Simulation summary

HfBeC [P63/mmc] was studied in r²SCAN, where its enthalpy of formation equals -0.6 eV per atom.
Within r2SCAN+rVV10, orthorhombic HfOCl2 [#71] is found to have an enthalpy of formation of -2.6 eV per atom.
tetragonal Li5AuTa2Te8 [#111] was studied in r²SCAN, where its enthalpy of formation equals -0.7 eV per atom.
MgMnNi4SnGe [F-43m] was studied in r²SCAN, where its enthalpy of formation equals -0.2 eV per atom.